crystal, symmetry, system, theory, remark, result
LiVSi2O6, C2/c, "(110) surface, 12.5 Å film", PBEsol, -, N(E) within ~0.2 eV of E_F 0.300 states/eV per atom; spin polarisation of the electronic states near the Fermi level 100 %; max. atomic spin moment m_s 1.681 Bohr magnetons
V3W, Cmcm, -, LDA, -, N(E) within ~0.2 eV of E_F 1.314 states/eV per atom
RhScSi3, Cmmm, "(100) face, 5.9 Å thick", PBEsol, -, N(E) within ~0.2 eV of E_F 0.690 states/eV per atom
CoCuSn4, -, "(11-20) film, about 9 Å thick ({110} on the underlying cubic axes), with Ag for the outermost Sn", PBEsol, -, N(E) within ~0.2 eV of E_F 0.673 states/eV per atom; max. atomic spin moment m_s 1.303 Bohr magnetons
AgMgSr, -, "(100)-cut slab, film thickness ~8 Å, plane indexed on the ordered lattice", LDA, doubtful, N(E) within ~0.2 eV of E_F 0.605 states/eV per atom
CGaZr2, R3m, "(11-20) face, 6.6 Å thick", r²SCAN, -, N(E) within ~0.2 eV of E_F 0.773 states/eV per atom
HfPo, Fm-3m, "(001) face, 11.9 Å thick", PBEsol, -, N(E) within ~0.2 eV of E_F 0.983 states/eV per atom
RhSn4, I41/acd, "(110) face, 4.4 Å thick", HSE06, -, N(E) within ~0.2 eV of E_F 0.333 states/eV per atom
HfMo2Ta6, C2/m, "(001) face, 9.4 Å thick", SCAN+rVV10, -, N(E) within ~0.2 eV of E_F 0.871 states/eV per atom
Ni4Pt5, C2/m, "(001) face, 7.6 Å thick", vdW-DF, -, N(E) within ~0.2 eV of E_F 1.637 states/eV per atom; spin polarisation of the electronic states near the Fermi level -40.87 %; max. atomic spin moment m_s 0.753 Bohr magnetons
AgAu2InSb, P3m1, "(11-20) face, 4.3 Å thick", MS-PBEl, -, N(E) within ~0.2 eV of E_F 0.195 states/eV per atom
LuMoO6Ra2, Fm-3m, -, r²SCAN, -, N(E) within ~0.2 eV of E_F 0.399 states/eV per atom
L12 Pt3Zr, -, "(111) face, 6.9 Å thick", r2SCAN+D3(BJ), -, N(E) within ~0.2 eV of E_F 0.615 states/eV per atom
CoFeIP, Pmm2, "2D form, layer count 3", r²SCAN, -, N(E) within ~0.2 eV of E_F 0.537 states/eV per atom
La3Ni2RhSn3, -, "(10-10)-cut slab, film thickness ~13 Å, plane indexed on the ordered lattice, Y replacing the outermost La atoms", HSE06, -, N(E) within ~0.2 eV of E_F 0.376 states/eV per atom
IrNbSr, P4/nmm, "(100) face, 11.3 Å thick", r2SCAN+D3(BJ), -, N(E) within ~0.2 eV of E_F 1.008 states/eV per atom
Heusler AlCo2Zr, -, "(110) face, 4.2 Å thick", HSE06, -, N(E) within ~0.2 eV of E_F 0.504 states/eV per atom; spin polarisation of the electronic states near the Fermi level -22.58 %; max. atomic spin moment m_s 1.505 Bohr magnetons
Ag5Al2, I4/mmm, "(110) surface, 6.5 Å film", HSE06, doubtful, N(E) within ~0.2 eV of E_F 0.234 states/eV per atom
Al3CoCuRh, Amm2, "(010) face, 6.2 Å thick", PBEsol, -, N(E) within ~0.2 eV of E_F 0.417 states/eV per atom
MoNZr, P4/nmm, "(100) face, 4.8 Å thick", SCAN+rVV10, -, N(E) within ~0.2 eV of E_F 0.934 states/eV per atom
Hf2Pt3, I4/mmm, "(001) face, 21.8 Å thick", N12, -, N(E) within ~0.2 eV of E_F 0.681 states/eV per atom
GaHfPdRu, I-4m2, -, WC, -, N(E) within ~0.2 eV of E_F 0.278 states/eV per atom; mean magnitude of the group velocity on the Fermi surface 6.716 10⁵ m/s
BaMg2Ge2, -, "(100) film, about 9 Å thick, with Cd for the outermost Mg", optB86b-vdW, -, N(E) within ~0.2 eV of E_F 0.391 states/eV per atom
CoFeSb2Ti2, R3m, -, r²SCAN, doubtful, N(E) within ~0.2 eV of E_F 0.469 states/eV per atom; spin polarisation of the electronic states near the Fermi level -88.80 %; polycrystalline shear modulus in the Voigt-Reuss-Hill approximation 71.58 GPa; polycrystalline Young's modulus (Hill) 181.1 GPa; elastic stiffness coefficient c11 216.9 GPa; elastic stiffness coefficient c12 84.66 GPa
AlTa2, I4/mcm, "(101) face, 5.9 Å thick", HSE06, -, N(E) within ~0.2 eV of E_F 0.555 states/eV per atom
InSe, -, "(001)-cut slab, thickness ~9 Å, Al replacing the outermost In atoms", LDA+SOC, -, N(E) within ~0.2 eV of E_F 0.510 states/eV per atom
AuCoIn, P3m1, -, PBEsol, -, N(E) within ~0.2 eV of E_F 0.775 states/eV per atom; spin polarisation of the electronic states near the Fermi level -38.28 %; max. atomic spin moment m_s 1.077 Bohr magnetons
Ag3ZnAl6, P-3m1, "(10-10) surface, 7.6 Å film", HSE06, -, N(E) within ~0.2 eV of E_F 0.229 states/eV per atom
PdIn4, P4/nbm, -, PBEsol, -, N(E) within ~0.2 eV of E_F 0.388 states/eV per atom
AuFeLa3, C2/m, "(010) face, 7.7 Å thick", HSE06, -, N(E) within ~0.2 eV of E_F 0.717 states/eV per atom; spin polarisation of the electronic states near the Fermi level -2.50 %; max. atomic spin moment m_s 2.431 Bohr magnetons
MoP4TaW2, P-6m2, "(11-20) face, 6.5 Å thick", PBEsol, -, N(E) within ~0.2 eV of E_F 0.819 states/eV per atom
La6Sn3O2, I4/mmm, "(101) surface, 4.8 Å film", WC, -, N(E) within ~0.2 eV of E_F 1.250 states/eV per atom